DFT results

Q: What does DFT-PBEsol give for tetragonal Al3 Co2 (I4/mmm)?
A: The formation energy from the elements is -0.50 eV atom⁻¹.

Q: What does hybrid DFT (HSE06) give for Nb3Ta2Mo2 (R-3m)?
A: The formation energy from the elements is -0.12 eV atom⁻¹.

Q: What does r²SCAN-L give for tetragonal Ba1 Cu2 Ga2 (P4/nmm)?
A: The N(E) within ~0.2 eV of EF is 0.639 states/eV per atom.

Task: estimate the HSE06+BSE result for monoclinic C5H5FIN (P21/m).
Answer: binding energy of the lowest Q = 0 exciton 0.978 eV and lowest optically allowed excitonic transition energy 2.117 eV